## a-Ga-Zn-O (cation ratio Ga:Zn = 2:1), O atom (bonded to 3 Ga; 3.87 Å from the defect) at interstitial H (charge +1; as a hydroxyl; nearest metals Ga at 2.2 Å, Ga at 2.4 Å, Ga at 2.6 Å, Ga at 3.1 Å and Zn at 3.3 Å)
DFT (r2SCAN) results
remark: not checked against measurements; a learned potential made the glass; without the cell's charged background, about 0.2 eV higher per unit of positive charge; with the core hole its sign may differ
O 1s binding energy shift without final-state effects, relative to the O average in the defect-free film: 0.19 eV
initial-state chemical shift of the O 1s XPS binding energy from the same atom's defect-free value: -0.01 eV

## InGaZnO4 (amorphous, quench rate = 3 K/ps), O atom (bonded to 1 In and 3 Zn; 3.12 Å from the defect) at an O vacancy holding two H (charge 0; as two H on metals; the missing O was bonded to 2 In and 2 Zn; nearest metals In at 2.0 Å, Zn at 2.0 Å, Zn at 2.2 Å, In at 2.7 Å and Ga at 3.3 Å)
DFT (r2SCAN) results
remark: not checked against measurements; a learned potential made the glass; with the core hole its sign may differ
O 1s binding energy shift without final-state effects, relative to the O average in the defect-free film: -0.28 eV
initial-state chemical shift of the O 1s XPS binding energy from the same atom's defect-free value: -0.27 eV

## a-In-Zn-O (cation ratio In:Zn = 1:3), O atom (bonded to 1 In and 3 Zn; 3.73 Å from the defect) at an O vacancy (charge +2; the missing O was bonded to 4 Zn; nearest metals Zn at 1.9 Å, Zn at 2.1 Å, Zn at 2.4 Å, Zn at 2.9 Å and Zn at 2.9 Å)
DFT (r2SCAN) results
remark: not checked against measurements; a learned potential made the glass; without the cell's charged background, about 0.2 eV higher per unit of positive charge; with the core hole its sign may differ
O 1s binding energy shift without final-state effects, relative to the O average in the defect-free film: 0.84 eV
initial-state chemical shift of the O 1s XPS binding energy from the same atom's defect-free value: -0.07 eV

## In-Ga-Zn oxide (amorphous, 1:3:2 metal atomic ratio), O atom (neighbours Ga at 1.85 Å (which has 4 O), Zn at 1.88 Å (4 O), Ga at 1.92 Å (4 O)), pristine structure from quench run 8
DFT (r2SCAN) results
remark: not checked against measurements; a learned potential made the glass
O 1s binding energy shift without final-state effects, relative to the O average in the defect-free film: 0.20 eV

## a-In-Zn-O (cation ratio In:Zn = 1:2), O atom (bonded to 4 Zn; 2.78 Å from the defect) at interstitial H (charge -1; as H on metal; nearest metals Zn at 1.9 Å, In at 1.9 Å, Zn at 1.9 Å, Zn at 3.2 Å and Zn at 3.2 Å)
DFT (r2SCAN) results
remark: not checked against measurements; a learned potential made the glass; usually not the lowest form at this charge; includes a lasting rearrangement of the glass; without the cell's charged background, about 0.2 eV higher per unit of positive charge; with the core hole its sign may differ
O 1s binding energy shift without final-state effects, relative to the O average in the defect-free film: 0.04 eV
initial-state chemical shift of the O 1s XPS binding energy from the same atom's defect-free value: -0.17 eV

## In-Ga-Zn oxide (amorphous, 2:3:1 metal atomic ratio), O atom (bonded to 1 In, 1 Ga and 1 Zn; 3.34 Å from the defect) at an O vacancy holding one H (charge -1; as H on metal; the missing O was bonded to 1 In and 2 Ga; nearest metals Ga at 1.7 Å, In at 1.8 Å, Ga at 2.1 Å, Ga at 3.0 Å and Ga at 3.5 Å)
DFT (r2SCAN) results
remark: not checked against measurements; a learned potential made the glass; the structure isn't a minimum in HSE06; metals trap two of the electrons, and in HSE06 such forms are almost never as stable as charge +1; includes a lasting rearrangement of the glass; without the cell's charged background, about 0.2 eV higher per unit of positive charge; with the core hole its sign may differ
O 1s binding energy shift without final-state effects, relative to the O average in the defect-free film: -0.39 eV
initial-state chemical shift of the O 1s XPS binding energy from the same atom's defect-free value: -0.21 eV

## In-Ga-Zn oxide (amorphous, 10:1:1 metal atomic ratio), O atom (bonded to 4 In; 3.79 Å from the defect) at interstitial H (charge -1; as a hydroxyl; nearest metals Ga at 2.7 Å, Zn at 2.7 Å, In at 2.8 Å, In at 3.0 Å and In at 3.2 Å)
DFT (r2SCAN) results
remark: not checked against measurements; a learned potential made the glass; it may ionize in a larger cell; metals trap two of the electrons, and in HSE06 such forms are almost never as stable as charge +1; includes a lasting rearrangement of the glass; without the cell's charged background, about 0.2 eV higher per unit of positive charge; with the core hole its sign may differ
O 1s binding energy shift without final-state effects, relative to the O average in the defect-free film: 0.17 eV
initial-state chemical shift of the O 1s XPS binding energy from the same atom's defect-free value: 0.39 eV

## a-In-Ga-O (cation ratio In:Ga = 3:1), O atom (bonded to 3 In; 2.56 Å from the defect) at interstitial H (charge -1; as H on metal; nearest metals In at 1.8 Å, In at 1.9 Å, In at 3.0 Å, In at 3.1 Å and In at 3.1 Å)
DFT (r2SCAN) results
remark: not checked against measurements; a learned potential made the glass; usually not the lowest form at this charge; without the cell's charged background, about 0.2 eV higher per unit of positive charge; with the core hole its sign may differ
O 1s binding energy shift without final-state effects, relative to the O average in the defect-free film: -0.81 eV
initial-state chemical shift of the O 1s XPS binding energy from the same atom's defect-free value: -0.05 eV

## amorphous In-Zn oxide (In:Zn = 1:5), O atom (bonded to 1 In and 3 Zn; 3.80 Å from the defect) at interstitial H (charge +1; as a hydroxyl; nearest metals Zn at 2.3 Å, Zn at 2.4 Å, Zn at 2.8 Å, Zn at 2.8 Å and Zn at 2.8 Å)
DFT (r2SCAN) results
remark: not checked against measurements; a learned potential made the glass; without the cell's charged background, about 0.2 eV higher per unit of positive charge; with the core hole its sign may differ
O 1s binding energy shift without final-state effects, relative to the O average in the defect-free film: -0.32 eV
initial-state chemical shift of the O 1s XPS binding energy from the same atom's defect-free value: 0.02 eV

## amorphous In-Ga oxide (In:Ga = 1:2), O atom (bonded to 2 In and 1 Ga; 2.94 Å from the defect) at interstitial H (charge -1; as a hydroxyl; nearest metals Ga at 2.4 Å, In at 2.7 Å, Ga at 2.8 Å, Ga at 3.1 Å and Ga at 3.2 Å)
DFT (r2SCAN) results
remark: not checked against measurements; a learned potential made the glass; metals trap two of the electrons, and in HSE06 such forms are almost never as stable as charge +1; includes a lasting rearrangement of the glass; without the cell's charged background, about 0.2 eV higher per unit of positive charge; with the core hole its sign may differ
O 1s binding energy shift without final-state effects, relative to the O average in the defect-free film: 0.08 eV
initial-state chemical shift of the O 1s XPS binding energy from the same atom's defect-free value: 0.56 eV

## amorphous In-Zn oxide (In:Zn = 5:1), O atom (bonded to 4 In; 3.31 Å from the defect) at an O vacancy holding one H (charge +1; as H on metal; the missing O was bonded to 3 In; nearest metals In at 1.9 Å, In at 2.0 Å, In at 2.1 Å, In at 3.6 Å and In at 3.7 Å)
DFT (r2SCAN) results
remark: not checked against measurements; a learned potential made the glass; without the cell's charged background, about 0.2 eV higher per unit of positive charge; with the core hole its sign may differ
O 1s binding energy shift without final-state effects, relative to the O average in the defect-free film: 0.20 eV
initial-state chemical shift of the O 1s XPS binding energy from the same atom's defect-free value: 0.23 eV

## In-Ga-Zn oxide (amorphous, 5:1:3 metal atomic ratio), O atom (bonded to 2 In and 2 Zn; 2.99 Å from the defect) at an O vacancy holding one H (charge -1; as H on metal; the missing O was bonded to 4 In; nearest metals In at 1.8 Å, In at 1.9 Å, In at 2.1 Å, In at 2.8 Å and Ga at 3.7 Å)
DFT (r2SCAN) results
remark: not checked against measurements; a learned potential made the glass; it may ionize in a larger cell; metals trap two of the electrons, and in HSE06 such forms are almost never as stable as charge +1; without the cell's charged background, about 0.2 eV higher per unit of positive charge; with the core hole its sign may differ
O 1s binding energy shift without final-state effects, relative to the O average in the defect-free film: 0.33 eV
initial-state chemical shift of the O 1s XPS binding energy from the same atom's defect-free value: 0.08 eV